Simulation summary

amorphous Al2O3 with 7.2 OH/nm², reaction Hf(NO3)4 → Hf(NO3)3* + NO3*, simulation cell cross-section 1.11 nm² by HSE06-D3(BJ)//r2SCAN+rVV10 (remark: r2SCAN+rVV10 missed its lab check on barriers; a lower path may exist; one patch of a glass that a learned potential made; other bonds change too; the slab has a lower form) -> TS energy relative to separated reactants -0.52 eV
organosilicate glass (SiCOH) with one methyl group to three Si (modelled as Si30C10O55H30), reaction Si-O + H2 → Si-H + H-O of one molecule with one Si-O bond, at one 1.61 Å bond picked as typical, with the attacked Si bonded to 4 O, and the leaving O to 2 Si at an angle of 132° to the bond by PBE0-D3(BJ) on r2SCAN+rVV10 geometries (remark: barely checked against measurements; the glass is a bond-switching model; probably about 0.2 eV too low, to judge by coupled cluster on molecules) -> energy of the transition state with respect to the separated reactants (free molecule and glass) 2.59 eV, activation barrier ΔE‡ referenced to the molecule's most stable precursor state at the bond 2.71 eV
amorphous SiO2 with 4.1 OH per nm², reaction O-H* + RuO4 → O-RuO3(OH)* at a full inhibitor layer of butyltrihydroxysilane (bound by Si(nBu)(OH)3 + H* → SiC4H11O2* + H2O; 2.8 per nm²), less one molecule per cell,, 1.45 nm² cell by rev-vdW-DF2//r2SCAN+rVV10 (remark: not checked against measurements; one patch of a glass that a learned potential made; the slab has a lower form) -> TS energy relative to separated reactants 0.75 eV, surface reaction barrier starting from the adsorbed state 1.27 eV, change in transition-state energy on inhibition, inhibited minus uninhibited, most favourable site on each surface 0.04 eV, ΔE_rxn (separated reactants → adsorbed products) 0.47 eV
hydrogenated amorphous silicon carbide (SiC:H) with 42% H (modelled as Si40C44H60), reaction Si-CH3 + H2O → Si-OH + CH4 of one molecule with one Si-CH3 bond, at one 1.89 Å bond picked for a low product, with the attacked Si bonded to 3 C and 1 Si, and the leaving C to 3 H and 1 Si at angles of 107°, 107° and 119° to the bond by PBE0-D3(BJ) on r2SCAN+rVV10 geometries (remark: barely checked against measurements; the glass is a bond-switching model; probably about 0.2 eV too low, to judge by coupled cluster on molecules) -> energy of the transition state with respect to the separated reactants (free molecule and glass) 1.96 eV, activation barrier ΔE‡ referenced to the molecule's most stable precursor state at the bond 1.49 eV
bare molybdenum(110), reaction Ru(EtCp)2 → Ru(EtCp)* + EtCp* (Ru(EtCp)2 = bis(ethylcyclopentadienyl)ruthenium) at a full inhibitor layer of 3-hexyne (bound by hexyne → C6H9* + ½ H2; 3.3 per nm²), less one molecule per cell,, simulation cell cross-section 1.54 nm² by rev-vdW-DF2//r2SCAN+rVV10 (remark: not checked against measurements; from a constrained structure, not a true saddle; the inhibitors move aside, over an unknown barrier) -> TS energy relative to separated reactants 1.26 eV, surface reaction barrier starting from the adsorbed state 1.87 eV, change in transition-state energy on inhibition, inhibited minus uninhibited, most favourable site on each surface 3.42 eV
a-Si3N4 with 4.3 F/nm² and 4.3 NH/nm², reaction N-H* + HfCp(NMe2)3 → N-Hf(C5H5)(NMe2)2* + HNMe2 (HfCp(NMe2)3 = (cyclopentadienyl)tris(dimethylamido)hafnium), simulation cell cross-section 1.16 nm² by HSE06-D3(BJ)//r2SCAN+rVV10 (remark: r2SCAN+rVV10 missed its lab check on barriers; crowded by its periodic images; its edge-sharing tetrahedra may be unusually reactive; one patch of a glass that a learned potential made; other bonds change too; the slab has a lower form) -> TS energy relative to separated reactants -0.58 eV
amorphous HfO2 with 6.7 OH per nm², reaction [C4H4N]* + HfCp(NMe2)3 → NMe2* + [C4H4N]Hf(C5H5)(NMe2)2 (HfCp(NMe2)3 = (cyclopentadienyl)tris(dimethylamido)hafnium) at a full inhibitor layer of pyrrole (bound by pyrrole + OH* → C4H4N* + H2O; 3.3 per nm²), 1.19 nm² cell by ωB97M-V//r2SCAN+rVV10 (remark: not checked against measurements; an unconfirmed saddle; one patch of a glass that a learned potential made) -> TS energy relative to separated reactants 0.01 eV, surface reaction barrier starting from the adsorbed state 1.19 eV
bare TiN(100), reaction MoO2Cl2 → MoO2Cl* + Cl* at a full inhibitor layer of 3-hexyne (bound by hexyne → C6H9* + ½ H2; 2.8 per nm²), less one molecule per cell,, 1.78 nm² cell by r2SCAN+rVV10 (remark: not checked against measurements; its electronic state is in doubt) -> TS energy relative to separated reactants -3.58 eV, surface reaction barrier starting from the adsorbed state 0.69 eV, change in transition-state energy on inhibition, inhibited minus uninhibited, most favourable site on each surface 0.37 eV, ΔE_rxn (separated reactants → adsorbed products) -3.60 eV
amorphous SiO2 (OH/Si = 1/6, modeled as Si36O75H6), reaction Si-OH + H2O → Si-OH + H2O of one molecule with one Si-OH bond, local geometry of one 1.61 Å bond selected for an energetically low transition state: target Si linked to 4 O, outgoing O to 1 H and 1 Si at 120° relative to the reacting bond by r2SCAN on r2SCAN+rVV10 geometries (remark: barely checked against measurements; the glass is a bond-switching model; probably about 0.2 eV too low, to judge by coupled cluster on molecules) -> energy of the transition state with respect to the separated reactants (free molecule and glass) 0.81 eV, activation barrier ΔE‡ referenced to the molecule's most stable precursor state at the bond 1.47 eV
bare ruthenium(0001), reaction Ru(EtCp)(dmpd) → C14H19Ru* + H* (by C-H scission; Ru(EtCp)(dmpd) = (2,4-dimethylpentadienyl)(ethylcyclopentadienyl)ruthenium) at a full inhibitor layer of 3-hexyne (bound by hexyne → C6H9* + ½ H2; 3.2 per nm²), less one molecule per cell,, simulation cell cross-section 1.57 nm² by r2SCAN+rVV10 (remark: not checked against measurements; an unconfirmed saddle) -> TS energy relative to separated reactants 0.60 eV, surface reaction barrier starting from the adsorbed state 1.24 eV, change in transition-state energy on inhibition, inhibited minus uninhibited, most favourable site on each surface 2.25 eV
bare tungsten(110), reaction [CH3S]* + MoCl5 → Cl* + [CH3S]MoCl4 at a full inhibitor layer of methanethiol (bound by MeSH → CH3S* + ½ H2; 8.1 per nm²), less one molecule per cell,, simulation cell cross-section 1.48 nm² by optB88-vdW//r2SCAN+rVV10 (remark: not checked against measurements; from a constrained structure, not a true saddle; the products lie above the transition state; the reference layer relaxed to a lower form) -> TS energy relative to separated reactants -0.62 eV
fluorosilicate glass (SiOF) with 7% F (modelled as Si36F8O68), reaction Si-O + H2O → Si-OH + H-O of one molecule with one Si-O bond, at one 1.62 Å bond picked as typical, with the attacked Si bonded to 4 O, and the leaving O to 2 Si at an angle of 150° to the bond by rev-vdW-DF2 on r2SCAN+rVV10 geometries (remark: barely checked against measurements; the glass is a bond-switching model; probably about 0.2 eV too low, to judge by coupled cluster on molecules) -> energy of the transition state with respect to the separated reactants (free molecule and glass) 1.31 eV, activation barrier ΔE‡ referenced to the molecule's most stable precursor state at the bond 1.73 eV